Simulation summary

Zn15PdSn8O32 in C2/m
functional: r2SCANh
theoretical band gap with spin-orbit coupling: 1.21 eV
density: 6.53 g/cm³
energy above competing phases: 40 meV/atom

AgMg23W7TcO48 in P1
functional: r2SCANh
theoretical band gap with spin-orbit coupling: 1.63 eV
energy above competing phases: 80 meV/atom